At the PBEsol level, Ir2CoRuSi8 (space group Cmmm) shows an average distance from Ir to its 8 nearest neighbors of 2.462 Å.

At the PBE level, Al12Ni2Rh6RuIr3 (space group Fmm2) shows an average distance from Ir to its 8 nearest neighbors of 2.606 Å.